Task: estimate the TPSS result for ordered Sn₀.₁₂₅Si₀.₈₇₅ in P-4m2 (biaxially strained by -0.5% in the (001) plane).
Answer: volume per atom 22 Å³/atom

Q: What does rVV10 give for Nb₂O₂IBr₃ in P1?
A: The volume per atom is 24 Å³/atom.

Q: What does DFT (LDA) give for Ga₄HgP₄Te in R3m?
A: The volume per atom is 22 Å³/atom.

Task: estimate the PET-OMat-S (machine-learned potential) result for elpasolite ScKCs₂Cl₆ in Fm-3m.
Answer: volume per atom 34 Å³/atom

Q: What does DFT-PBEsol give for Pb6ZnTe7 in I4/mmm?
A: The volume per atom is 32 Å³/atom.

Task: estimate the MS-PBEl result for Ta4Nb3 in I4/mmm.
Answer: volume per atom 18 Å³/atom

Task: estimate the DFT-PBEsol result for Ni₃Ge in P6₃/mmc (-1.2% [1-100] uniaxial strain).
Answer: volume per atom 11 Å³/atom

Task: estimate the PET-OMat-S (machine-learned potential) result for Pd₅TlAs in P4/mmm.
Answer: volume per atom 17 Å³/atom

Task: estimate the DFT-PBEsol result for Ni₅Ti in Cmmm.
Answer: volume per atom 11 Å³/atom

Task: estimate the DFT-r2SCAN result for CuYC₂ in Amm2.
Answer: volume per atom 13 Å³/atom

Task: estimate the MACE-MPA-0 (machine-learned potential) result for Zr₃Y in Pmm2.
Answer: volume per atom 25 Å³/atom

Task: estimate the WC result for Al₄NbZr in F-43m.
Answer: volume per atom 16 Å³/atom

Q: What does DFT-HSE06 give for FeNb₅ in P4/mmm (biaxially strained by +0.8% in the (001) plane)?
A: The volume per atom is 17 Å³/atom.

Q: What does DFT-HSE06 give for InAl4Sb4As in R3m?
A: The volume per atom is 29 Å³/atom.

Q: What does DFT-PBEsol give for GaHg₂CuTe₄ in I-42m?
A: The volume per atom is 30 Å³/atom.

Task: estimate the PET-OMAD-S (machine-learned potential) result for V₂TiC₂ in Immm.
Answer: volume per atom 11 Å³/atom

Q: What does HISS give for ordered Mg₀.₅Zn₀.₅La in Fm-3m?
A: The volume per atom is 29 Å³/atom.

Task: estimate the r2SCAN+rVV10 result for Rh₃Ti₂Mg in P4/mmm.
Answer: volume per atom 15 Å³/atom

Task: estimate the DFT-r2SCAN result for Ag₂SrSiTe₄ in I222.
Answer: volume per atom 31 Å³/atom

Task: estimate the DFT-PBEsol result for ordered Mg₀.₅Hg₀.₅S in I4₁/amd.
Answer: volume per atom 19 Å³/atom

Q: What does r2SCAN+SOC give for SnCu₂MgSe₃Te in Cm?
A: The volume per atom is 25 Å³/atom.

Task: estimate the PET-OMat-S (machine-learned potential) result for Al₂ZnNiEu in I4mm.
Answer: volume per atom 19 Å³/atom

Task: estimate the DFT-PBEsol result for HgRhZr₂ in P4/mmm.
Answer: volume per atom 19 Å³/atom

Q: What does rVV10 give for bismuth selenobromide (BiSeBr) in P2₁/m?
A: The volume per atom is 32 Å³/atom.